Task: estimate the r2SCAN result for Ag2CeGe2 (space group I4/mmm).
Answer: ε″ (interband, 3 eV) 13 and ε″ (interband, 5 eV) 8.7

Task: estimate the r2SCAN result for Ir2Zr2La (space group I4/mmm).
Answer: total DOS at the Fermi energy calculated with SOC 0.74 per eV per atom and cohesion energy calculated with SO coupling 6.42 eV per atom

Task: estimate the r2SCAN result for RbCuSe2O8 (space group C2/m).
Answer: average Bader volume of Rb 26.8 Å^3, average Bader volume of Cu 10.8 Å^3, average Bader volume of Se 8.0 Å^3 and average Bader volume of O 16.1 Å^3

Task: estimate the r2SCAN result for BiInAu4 (space group F-43m).
Answer: Re ε_r at 633 nm wavelength 4.2 and dielectric loss factor ε″ at 633 nm wavelength 14